HSE06, as a correction to r2SCAN+rVV10 gives the (010) surface of In4Sb3P (Pmm2) an E$_{vac}$ − E$_{VBM}$ (HSE06) of 4.75 eV and an E$_{vac}$ − E$_{CBM}$ (HSE06, most stable face) of 4.29 eV.

r2SCAN+rVV10 gives HgIn$_{2}$Se$_{3}$ (#51) a magnetic moment per atom of 0.00 μB/atom.

a search for surface states (r2SCAN) predicts that Zn$_{2}$Sn$_{2}$AsP$_{3}$ (#5) (remark: may differ on a face or cut of like energy) has a calculated extension of empty surface states into the gap from the conduction band edge of 0.29 eV, a calculated extent of occupied surface states into the band gap of 0.00 eV and a calculated total in-gap energy width of surface states of 0.29 eV.

r2SCAN+rVV10 gives the (102) facet of As$_{4}$S$_{4}$ (#15) a surface energy of 0.19 J m-2.

HSE predicts that Rb3PbF6 (P21/c) has a calculated band gap of 1.43 eV.

HSE predicts that Ba$_{8}$HfTi$_{7}$O$_{24}$ (#107) has a density ρ of 6.34 g/cc and a ΔE vs. competing phases of 6 meV/atom.

r²SCAN predicts that SrGe$_{2}$ (#164) has a density ρ of 5.08 g/cc, a ΔE vs. competing phases of -47 meV/atom, a cohesive energy E$_{c}$ of 3.75 eV per atom and a total density of states (TDOS) at E$_{F}$ of 0.09 per eV per atom.

r2SCAN+rVV10 predicts that CdZn$_{4}$Te$_{5}$ (#82) has a shear modulus of elasticity of 22 GPa and a modulus of elasticity in tension of 58 GPa.

r2SCAN+rVV10 gives the (102) surface of CuIn2Se4 (I-4) a surface energy of 0.52 J m-2.

HSE gives LuCrO4 (I41/amd) a calculated smallest valence-to-conduction band separation at the same k-point of 2.26 eV, a density ρ of 6.35 g/cc and a ΔE vs. competing phases of 4 meV/atom.

r2SCAN+rVV10 predicts that AgIn$_{24}$As$_{7}$Se$_{48}$ (#1) has a cell volume per atom of 27.2 Å³ per atom.

r²SCAN gives Pr$_{2}$CdSi$_{2}$ (#127) (remark: 4f moments left out) a magnetic moment per atom of 0.00 μB/atom.

r²SCAN gives $\mathrm{Va_{Zn}}^{0}$ in Sr$_{2}$Pd$_{7}$ZnP$_{3}$ (#119) a total magnetic moment difference (cell with one vacancy minus perfect cell) of 0.00 μ_B.

r²SCAN gives the (121) facet of Hf$_{3}$Ni$_{4}$Ge$_{4}$ (#71) a r2SCAN E$_{ads}$(NH$_{3}$, molecular) of -1.44 eV.

a fit to the RPA's screening (on r2SCAN's bands) predicts that Ba2MgTe3 (Pnma) has a screening wave vector of 1.15 Å⁻¹.

GGA-PBEsol predicts that double perovskite Ba$_{2}$MgWO$_{6}$ has a density ρ of 7.32 g/cc and a ΔE vs. competing phases of -59 meV/atom.

the study of doping limits (r2SCAN, against HSE06's band edges) predicts that Ruddlesden-Popper Ba$_{2}$ZrO$_{4}$ has an n-type doping limit below the CBM of -0.46 eV and an E$_{pin}$(p-type) − E$_{VBM}$ of 0.86 eV.

r²SCAN gives Y3Al4 (Immm) (remark: the magnetic order is undecided) a magnetic moment per atom of 0.14 μB/atom.

r2SCAN+rVV10 gives ThAl$_{4}$Si$_{2}$ (#65) a specific surface energy of the easiest face in its most favourable termination of 1.18 J m-2 and a Φ (lowest-energy face, lowest-energy termination) of 4.39 eV.

HSE predicts that Cu2ZnO4 (I41/amd) has a calculated band gap of 2.26 eV.

r2SCANh gives Ga$_{24}$HfGe$_{5}$O$_{48}$ (#10) a calculated E$_{g}$ (with SOC) of 4.12 eV, a density ρ of 5.83 g/cc and a ΔE vs. competing phases of 13 meV/atom.

r2SCAN+rVV10 gives chalcopyrite CuGaS$_{2}$ a γ_(001) for the most stable termination of 1.011 J m-2.

r2SCANh gives Mg8Cd3SnS12 (P1) a cell volume per atom of 23.9 Å³ per atom.

r²SCAN predicts that PuNi3-type YNi$_{3}$ has a mean formation energy of a set of vacancies of 1.06 eV.